{"compound": "As2 Ba1 Ca1 Li2", "space_group": "P-3m1", "method": "GGA-PBEsol", "single-crystal elastic constant C13 [GPa]": 25.11, "single-crystal elastic constant C33 [GPa]": 67.36, "single-crystal elastic constant C44 [GPa]": 35.17, "Hill-averaged Poisson ratio": 0.197, "polycrystalline longitudinal sound velocity [km s⁻¹]": 4.610, "aggregate shear-wave velocity VS [km s⁻¹]": 2.833}